## trigonal MgYAlGe2 (P3m1)
r2SCAN meta-GGA results
lattice constant a: 4.264 Å
lattice constant c: 6.912 Å

## θ-Al2O3 (C2/m), Re substituting for Al (4-fold site), 4.17% Re
r2SCAN+rVV10 results
net spin moment of the cell: 2 μB
largest spin moment on one atom: 1.071 μB